DFT results

monoclinic AuCsSnTe3 (C2/m, no. 12)
functional: r2SCAN+rVV10
magnetic moment per atom: 0.00 Bohr magnetons per atom

monoclinic F32H16N16O48SiXe15 (Cm, no. 8)
functional: r2SCAN+D4
V/N: 14.5 A^3/atom

NiAs-type IrSn (P63/mmc, no. 194), (20-21) slab
functional: DFT (r2SCAN)
γ_surf: 1.55 J m-2

cubic ordered Mg0.25Cd0.75Se (P-43m, no. 215)
functional: a fit to the RPA's screening (on r2SCAN's bands)
range-separation parameter: 1.17 Å⁻¹

zinc telluride (ZnTe), no spin
functional: r2SCAN+rVV10
ΔE_f: -0.53 eV per atom
measured: ZnTe (F-43m): formation enthalpy -28.5 kcal/mol (298 K)

tetragonal InSb2Se (P4/mmm, no. 123), (1 0 0) slab
functional: r2SCAN+rVV10
γ_surf: 0.45 J m-2

tetragonal SbSc4Te3 (I4/mmm, no. 139), (1 0 0) slab
functional: RPBE
remark: on (100), next to Sc
dissociative adsorption barrier of gas-phase H2 (RPBE): 1.072 eV
RPBE energy of the H2 dissociation transition state relative to the gas-phase molecule and clean surface: 1.07 eV

monoclinic CuLaS3 (P21, no. 4)
functional: DFT (r2SCAN)
calculated band gap: 1.43 eV

orthorhombic ordered Ta0.2Nb0.8C (Immm, no. 71), (1 0 5) slab
functional: DFT (r2SCAN)
γ_surf: 1.60 J m-2

orthorhombic HoPt2Si (Pnma, no. 62)
functional: DFT (r2SCAN)
remark: 4f levels left out
calculated band gap: 0.00 eV

orthorhombic Mg2OsSc3 (Cmmm, no. 65)
functional: DFT (r2SCAN)
ΔE_f: -0.28 eV per atom

triclinic O32Pt7S8Zn (P-1, no. 2)
functional: hybrid DFT (HSE06)
calculated E_g (with SOC): 3.73 eV
ρ: 5.05 g cm⁻³
E_compound − E_competing phases: 27 meV/atom